Computed values

Compound & Symmetry & Functional & Compression modulus [GPa] \\
\hline
Ni4Al3Ge & R3 & r²SCAN & 171 \\
LaNi$_2$In$_2$ & C2/m, monoclinic & r²SCAN & 84 \\